* PbMnTc₂O₆ (#105): r2SCAN+U largest atomic moment 4.23 μB, magnetisation 0.00 T, lead of parallel spins over the best other order -170.2 meV per magnetic atom
* CdCoTc2O6 (R3): r2SCAN+U largest atomic moment 2.58 μB, magnetisation 0.31 T, lead of parallel spins over the best other order -147 meV per magnetic atom
* Ca₂CoNi₃ (#194): r²SCAN largest atomic moment 1.82 μB, magnetisation 0.28 T, size of the spin polarisation at Fermi level 52 %, lead of parallel spins over the best other order 16 meV per magnetic atom
* CsMnCrF₆ (#216): GGA-PBE largest atomic moment 4.21 μB, magnetisation 0.65 T, lead of parallel spins over the best other order 11 meV per magnetic atom
* MnFe₂B₃ (#62): r²SCAN largest atomic moment 2.42 μB, magnetisation 1.52 T, size of the spin polarisation at Fermi level 12 %, lead of parallel spins over the best other order 48 meV per magnetic atom
* CoFeF₆ (#12): r2SCAN+U largest atomic moment 4.06 μB, magnetisation 0.00 T, lead of parallel spins over the best other order -158 meV per magnetic atom
* A15 niobium stannide (#223): r²SCAN largest atomic moment 0.10 μB, magnetisation 0.08 T, size of the spin polarisation at Fermi level 19 %, lead of parallel spins over the best other order 1.5 meV per magnetic atom
* CrCoPt2 (P4/mmm): GGA-PBE largest atomic moment 2.39 μB, magnetisation 0.00 T, size of the spin polarisation at Fermi level 0.0 %, lead of parallel spins over the best other order -150 meV per magnetic atom
* CsKCoO₃ (#40): r2SCAN+U largest atomic moment 2.84 μB, magnetisation 0.00 T, lead of parallel spins over the best other order -263.5 meV per magnetic atom
* CdReF₆ (#148): r²SCAN largest atomic moment 1.49 μB, magnetisation 0.00 T, lead of parallel spins over the best other order -1 meV per magnetic atom
* Ba3MnSe5 (P63/m): r2SCAN+rVV10 largest atomic moment 4.42 μB, magnetisation 0.00 T, lead of parallel spins over the best other order -59 meV per magnetic atom
* FeIrGe (#216): r²SCAN largest atomic moment 3.08 μB, magnetisation 0.72 T, size of the spin polarisation at Fermi level 100 %, lead of parallel spins over the best other order 140 meV per magnetic atom
* RbVI₃ (#194): GGA-PBE largest atomic moment 2.51 μB, magnetisation 0.00 T, lead of parallel spins over the best other order -106 meV per magnetic atom [observed: ordered moment = 1.4 μB (for V, extrapolated to 0 K)]
* ZrCo₅ (#216): r²SCAN largest atomic moment 1.92 μB, magnetisation 1.18 T, size of the spin polarisation at Fermi level 56 %, lead of parallel spins over the best other order 109 meV per magnetic atom
* AgCrF5 (C2/c): r²SCAN largest atomic moment 2.15 μB, magnetisation 0.25 T, lead of parallel spins over the best other order 1.6 meV per magnetic atom
* NpCoB₄ (#65): r²SCAN largest atomic moment 2.89 μB, magnetisation 0.00 T, size of the spin polarisation at Fermi level 0.0 %, lead of parallel spins over the best other order -40 meV per magnetic atom